Computed values

HSE06 hybrid DFT gives S incorporated on the O sublattice (site 3 of 3) in F1 O7 Ta3 (space group Cmmm, orthorhombic) (dopant: S, 7.14%) a cell length a of 6.528 Å, a b lattice parameter of 11.19 Å, a c of 3.780 Å, a mean dopant–neighbour distance over the 3 closest atoms of 2.435 Å and a relative variation of the volume per atom of 4.375 %. PBEsol+DMFT predicts that Al2 Fe1 Ir2 Pd1 Ti2 (space group P-4m2, tetragonal) has a largest persistent d-electron local moment in the paramagnet of 0.644 μ_B and a largest instantaneous d-shell magnetic moment of 1.782 μ_B. HSE06 hybrid DFT predicts that Bi1 Zr8 (space group I4/mmm, tetragonal) (remark: doubtful: it includes the strain energy of another functional's geometry) has an enthalpy of formation of -0.10 eV/atom. MVS gives Cl incorporated on the S sublattice (site 2 of 4) in B2 S4 Sr1 (space group Cc, monoclinic) (on 1 of 24 sublattice sites) a total magnetic moment per cell of 1.013 μ_B and a largest local magnetic moment (spin contribution) of 0.287 μ_B. HSE06 hybrid DFT gives a (100)-cut slab of Be1 Si1 Te4 Tl2 (thickness ≈ 8 Å, indices referred to the ordered cell) a calculated direct band gap of 1.173 eV. TASK gives Rb1 Sb1 Te2 (space group R3m, rhombohedral) a directional harmonic mean hole mass ⟨1/m$_h$*⟩⁻¹ of 0.987 m0. PBEsol+DMFT predicts that a 2D sheet of Te6 Ti2 Zr1 (space group P-31m, trigonal) (1-layer) has a largest persistent d-electron local moment in the paramagnet of 0.118 μ_B, a largest instantaneous d-shell magnetic moment of 1.519 μ_B and a quasiparticle mass enhancement 1/Z of 1.129. HSE06 hybrid DFT gives Co1 Mn1 Si2 (space group C2/m, monoclinic) a Debye characteristic temperature from elastic data of 618.9 K. MACE-MPA-0 (machine-learned potential) gives Al1 As2 Ga1 In4 P4 (space group Cm, monoclinic) a longitudinal wave speed c$_L$ in a polycrystal of 4.846 km/s, a polycrystalline transverse sound velocity of 2.527 km/s and a Debye characteristic temperature from elastic data of 285.8 K. HSE12s gives the (10-10) face of Al2 In3 Ti3 (space group P-62m, hexagonal) (d$_{slab}$ = 12.8 Å) a calculated VBM–CBM gap of 0.00 eV. Measurements on bulk ScAl2 (C15 (Cu2Mg type), Fd-3m) find a band gap of 0 eV (a metal, no gap). HSE06 hybrid DFT predicts that the (11-20) surface of ScAl2 (space group P6/mmm) (11.1 Å film) has a calculated VBM–CBM gap of 0.00 eV. DFT (PBEsol) predicts that the (110) surface of Ti4TaRu3Al2 (space group P4mm) (6.4 Å film) has a work function Φ of 4.49 eV. DFT (PBEsol) gives CaMgCu (space group P4/nmm) a bulk elastic modulus of 42 GPa. DFT (PBEsol) gives In substituting for V in V4PS8 (space group F-43m) (1 in 8) (remark: doubtful) a total magnetic moment per cell of 0.754 μ_B. DFT (PBEsol) predicts that Hf5TeSe7 (space group Cm) has a mean density of states in a window of roughly ±0.4 eV centred on E$_F$ of 0.387 states/eV per atom and a mixing enthalpy with respect to C2/m Hf$_5$Te$_8$ and C2/m Hf$_5$Se$_8$ of 5.035 meV/atom. PBEsol+DMFT gives a neutral missing Mg atom in Mg2 Mn1 Rh3 (space group P4/mmm, tetragonal) (24 atoms per supercell) a largest persistent d-electron local moment in the paramagnet of 3.633 μ_B and a largest instantaneous d-shell magnetic moment of 3.791 μ_B.